Ca4Al3CrSiBO14 (P1) / r²SCAN+U / electron effective mass along the a axis 3.9 mₑ
Mn2Ga2S5 (P-3m1) / r²SCAN+rVV10 / conduction-band effective mass parallel to the ab plane 0.22 mₑ / effective mass of electrons along the crystallographic c axis 0.52 mₑ
Rb3TaCl2F6 (C2/m) / DFT (r2SCAN) / effective mass of electrons along the crystallographic c axis 12 mₑ
NH4NaS (R-3m) / r²SCAN+rVV10 / conduction-band effective mass parallel to the ab plane 0.36 mₑ / effective mass of electrons along the crystallographic c axis 0.39 mₑ